Computed values

r2SCAN+rVV10 predicts that a surface Al atom (bonded to 6 Ni and 4 Al, and to Cl of the adsorbate; 0.1 Å above the adsorbate-free surface's top heavy atom) beside intact adsorbed MoOCl4 on bare NiAl(110) (coverage 1.08 per nm²) (remark: may be in another magnetic state; at best metastable, as a reacted form is lower) has a shortest bond length Al-Ni of 2.50 Å, a longest bond length Al-Ni of 2.61 Å, a shortest bond length Al-Al of 2.88 Å, a longest bond length Al-Al of 3.02 Å and a bond length Al-Cl (to the adsorbate) of 2.31 Å.